{"formula": "In6Ag3Ba2", "sg": "P-62m, no. 189", "case": "(10-10) slab, slab thickness = 14.9 Å", "xc": "HISS", "density of electronic states g(E) within roughly 0.2 eV on either side of the Fermi level [states/eV per atom]": 0.293}
{"formula": "ZnAu2Mn", "sg": "Fm-3m, no. 225", "case": "(110) slab, slab thickness = 8.9 Å", "xc": "r2SCAN", "density of electronic states g(E) within roughly 0.2 eV on either side of the Fermi level [states/eV per atom]": 0.387, "maximum local spin moment [Bohr magnetons]": 4.486}
{"formula": "MnV2Ti", "sg": "Immm, no. 71", "case": "(100) slab, slab thickness = 8.8 Å", "xc": "LDA", "density of electronic states g(E) within roughly 0.2 eV on either side of the Fermi level [states/eV per atom]": 1.070, "DOS spin polarization near E_F [%]": 18.85, "maximum local spin moment [Bohr magnetons]": 3.297}
{"formula": "Zn4Pd3Mg2", "sg": "C2/m, no. 12", "case": "(010) slab, slab thickness = 3.9 Å", "xc": "optB88-vdW", "density of electronic states g(E) within roughly 0.2 eV on either side of the Fermi level [states/eV per atom]": 0.378}
{"formula": "Bi2InSe4", "sg": "R-3m, no. 166", "xc": "HSE06+D3(BJ)", "density of electronic states g(E) within roughly 0.2 eV on either side of the Fermi level [states/eV per atom]": 0.613}
{"formula": "InZr2N", "case": "film, in (11-20) orientation,, ~10 Å thick, indexed on the ordered crystal's axes, outermost In replaced by Bi", "xc": "PBEsol", "density of electronic states g(E) within roughly 0.2 eV on either side of the Fermi level [states/eV per atom]": 0.503}
{"formula": "Pd3Ta2", "sg": "I4/mmm, no. 139", "case": "(110) slab, slab thickness = 7.9 Å", "xc": "HSE06", "density of electronic states g(E) within roughly 0.2 eV on either side of the Fermi level [states/eV per atom]": 0.586}
{"formula": "Sn5AuP4", "sg": "I4/mmm, no. 139", "xc": "BEEF-vdW", "density of electronic states g(E) within roughly 0.2 eV on either side of the Fermi level [states/eV per atom]": 0.401}
{"formula": "Sn2Ti3N5", "sg": "C2/m, no. 12", "case": "(100) slab, slab thickness = 5.0 Å", "xc": "PBEsol", "density of electronic states g(E) within roughly 0.2 eV on either side of the Fermi level [states/eV per atom]": 0.237}
{"formula": "BiAu", "case": "film, in (110) orientation,, about 10 Å thick, with palladium in place of the outermost gold", "xc": "PBEsol", "density of electronic states g(E) within roughly 0.2 eV on either side of the Fermi level [states/eV per atom]": 0.666}
{"formula": "BiSnPt2", "sg": "P-6m2, no. 187", "case": "(11-20) slab, slab thickness = 6.4 Å", "xc": "AM05", "density of electronic states g(E) within roughly 0.2 eV on either side of the Fermi level [states/eV per atom]": 0.631}
{"formula": "Al2CuNi2", "sg": "P3m1, no. 156", "xc": "PBEsol", "density of electronic states g(E) within roughly 0.2 eV on either side of the Fermi level [states/eV per atom]": 0.518, "VRH shear modulus G [GPa]": 51.69, "Young's modulus E in the Hill approximation [GPa]": 138.8, "stiffness matrix element C11 [GPa]": 224.5, "stiffness matrix element C12 [GPa]": 126.1, "stiffness matrix element C13 [GPa]": 81.81}
{"formula": "NiAl (nickel monoaluminide)", "sg": "P3m1, no. 156", "case": "(11-20) slab, slab thickness = 6.8 Å", "xc": "PBEsol", "density of electronic states g(E) within roughly 0.2 eV on either side of the Fermi level [states/eV per atom]": 0.676}
{"formula": "Pt5Ta", "sg": "C2/m, no. 12", "case": "(110) slab, slab thickness = 14.1 Å", "xc": "r²SCAN+SOC", "density of electronic states g(E) within roughly 0.2 eV on either side of the Fermi level [states/eV per atom]": 0.611}
{"formula": "AlAu2Ti5", "sg": "I4/mmm, no. 139", "case": "(100) slab, slab thickness = 8.0 Å", "xc": "PBEsol", "density of electronic states g(E) within roughly 0.2 eV on either side of the Fermi level [states/eV per atom]": 1.210}
{"formula": "Bi2Y2Ba2S", "sg": "I4/mmm, no. 139", "case": "(100) slab, slab thickness = 5.2 Å", "xc": "HSE06", "density of electronic states g(E) within roughly 0.2 eV on either side of the Fermi level [states/eV per atom]": 0.964}